DFT results

## a single Ir adatom on Ti(0001) under 1.5% of biaxial tension
RPBE results
remark: the same calculation in r2SCAN+rVV10 missed its lab check on metal adatoms
Ead, free-atom reference (negative for exothermic adsorption): -7.655 eV

## gas-phase dissociative ionization e⁻ + NbMe2 → NbMe⁺ + CH3 + 2 e⁻
CCSD(T)//ωB97X-D3(BJ) results
remark: not checked against measurements
minimum energy thermochemically required for the reaction at 0 K: 9.52 eV

## alpha-GaN, Ni dopant on a Ga site, charge -1, spin 1, about C1 symmetry, nucleus: Ga with 4 N at 1.90 to 1.96 Å, 3.15 Å from the atom with the most spin
PBEsol on HSE06 geometries results
e²qQ/h for ⁶⁹Ga: -11.5 MHz
net unpaired spin inside the atomic Voronoi polyhedron: 0.006 electrons

## HfZrO4 (space group Pc), H–C complex (H_i–C_O), polar orthorhombic phase, Hf and Zr in alternate (001) planes, charge -3, at a 4-fold site of O, C1 symmetry, atom: the defect's H, with 1 Zr, 2 Hf and 5 O as neighbours
r²SCAN results
remark: the structure may be metastable in r2SCAN
largest wavenumber from the one-atom partial Hessian (rest of the lattice frozen): 1503 cm-1
middle principal Einstein frequency of the atom with the rest of the lattice held fixed: 1256 cm-1
Einstein wavenumber along the softest principal axis (all other atoms fixed): 1027 cm-1

## bond scission of adsorbed HCN that gives CH* and N* on cobalt (0001)
rev-vdW-DF2 results
remark: not checked against measurements
ΔEr (each adsorbed species calculated separately): -0.03 eV

## SiCl4 adsorbed on AlN(10-10), with one NH2 on each top Al and one H on each top N, coverage 1.08 per nm², intact
RPBE-D3//r2SCAN+rVV10 results
remark: not checked against measurements
energy of adsorption, negative when adsorption is favorable: -0.91 eV

## amorphous SiO2 film surface with an areal OH density of 4.1/nm², reaction [C4H7O2]* + HfCl4 → Cl* + [C4H7O2]HfCl3 at a full inhibitor layer of butanoic acid (bound by nPrCOOH + OH* → C4H7O2* + H2O; 3.4 per nm²), 1.45 nm² supercell
ωB97M-V//r2SCAN+rVV10 results
remark: not checked against measurements; one patch of a glass that a learned potential made; the slab has a lower form
E(adsorbed products) − E(separated reactants): -1.37 eV

## monoclinic HfO2 (space group P2_1/c), Hg dopant on a Hf site, M_tot = 1 μ_B at q = -3, M_tot = 0 μ_B at q = -4, metastable state at q = -3
r²SCAN results
remark: one charge is never the lowest (negative U); it has rearranged away from the named sites; such energies were too low in their lab check
vertical emission energy for recombination of a conduction band electron with the defect in charge state -3: 0.09 eV
vertical defect-to-conduction-band transition energy, initial charge -4: 2.76 eV

## H-terminated Si(110) (one H per surface Si atom), etch step (*Si)(*SiH)2SiH + HCl(g) → (*Si)(*SiH)2SiCl + H2(g) (HCl replacing H), 1.25 nm² surface cell
r2SCAN+rVV10 results
remark: not checked against measurements
E_ads of the reactant (negative if bound): -0.13 eV
reaction energy from separated reactants to separated products: -0.82 eV
energy of the adsorbed products relative to the separated reactants: -0.06 eV

## zinc blende GaAs, H–B complex (H_i–B_Ga), charge 0, C3v symmetry, local vibrational mode: the highest of 4, mainly a stretch of B-H
r²SCAN results
harmonic vibrational frequency: 2033 cm-1
vibrational wavenumber in the harmonic approximation using a cell with 64 sites and a single k point: 2002 cm-1
ω_harm (defect H → D): 1493 cm-1
harmonic vibrational frequency with the defect's ¹¹B replaced by ¹⁰B: 2041 cm-1

## parallel bilayer GaS with AbbA BccB stacking, stacking listed bottom to top, anions in uppercase
r2SCAN+rVV10 results
remark: not checked against measurements
dipole potential step (upper vacuum relative to lower vacuum): -10.2 mV
difference in mean electrostatic potential at the atomic sites (upper layer minus lower): -10.6 mV
sheet density of electrons donated by the lower layer to the upper layer: 0.52 ×10¹² cm⁻²

## WS2 (2H polytype, P63/mmc) containing 5.7×10²⁰ Nb atoms per cm³ on 3.12% of its W lattice sites, layered crystal in bulk form, neutral dopant superlattice, r2SCAN+rVV10 cell parameters of the undoped host, SOC excluded
r2SCAN on r2SCAN+rVV10 geometries results
remark: not checked against measurements
doping-induced valence band edge shift (aligned at the host cores): 0.061 eV
unfolded spectral weight of the valence band maximum: 97 %
Nb character of the VBM: 3.0 %
CBM shift upon doping, with host-core alignment: 0.027 eV
retained spectral weight at the conduction band minimum (CBM): 98 %
Nb character at the bottom of the conduction band: 0.7 %

## amorphous InZnO_x (In/Zn = 1/5), O atom (bonded to 2 In and 2 Zn; 3.11 Å from the defect) at an O vacancy (charge +2; the missing O was bonded to 4 Zn; nearest metals Zn at 1.9 Å, Zn at 2.3 Å, Zn at 2.3 Å, Zn at 2.6 Å and Zn at 3.1 Å)
HSE06 on r2SCAN geometries results
remark: such values missed their lab check; a learned potential made the glass; the sign means little, as η is near 1
¹⁷O quadrupole coupling constant (C_Q): -2.98 MHz

## amorphous InGaZnO4 of low density (4.75 g/cm³), Ga atom (bonded to 4 O; 3.33 Å from the defect) at an O vacancy holding two H (charge +2; as one H on metal and a hydroxyl; the missing O was bonded to 1 In, 1 Ga and 1 Zn; nearest metals Ga at 1.8 Å, In at 2.1 Å, Zn at 2.6 Å, Ga at 3.1 Å and Zn at 3.8 Å)
LAK on r2SCAN geometries results
remark: such values missed their lab check; a learned potential made the glass
C_Q(⁷¹Ga): -9.8 MHz

## reaction 40/13 Al3Ta(s) + TaCp(CO)4(g) → 4/3 Al2O3(s) + 1.641 Al4C3(s) + 53/13 TaC(s) + 5/2 H2(g)
r2SCAN+rVV10//rev-vdW-DF2 results
remark: this method missed its lab check, putting depositions too far uphill
electronic energy of reaction: -20.83 eV
free energy change of the reaction at 200 °C, 1 bar of each gas: -21.21 eV
free energy change of the reaction at 300 °C, 1 bar of each gas: -21.14 eV
free energy change of the reaction at 400 °C, 1 bar of each gas: -21.07 eV

## YAG (Y3Al5O12), W dopant on an Al site, substitutional site 16a, coordination number 6 with O ligands, mean bond length at the site 1.92 Å
r²SCAN results
Bader charge on W for defect charge state q = +3: 3.23 e
Bader charge on W for defect charge state q = +2: 2.87 e
Bader charge on W for defect charge state q = +1: 2.44 e
Bader charge on W for defect charge state q = 0: 1.96 e
Bader charge on W for defect charge state q = -1: 1.70 e